Calculated properties

S impurity in a Σ3(110) twist boundary of BCC Mo, solute in place of Mo, solute density per area 1.19 nm⁻²; LAK + Landauer transport (remark: the same calculation in r2SCAN missed its lab check on pure metals' clean boundaries; may not be converged); change in specific resistance relative to the clean grain boundary: 0.215 fΩ m²; ASR (area-specific resistance): 1.01 fΩ m²; R̄: 52.8 %; areal Landauer conductance: 0.5248 ×10¹⁵ S/m²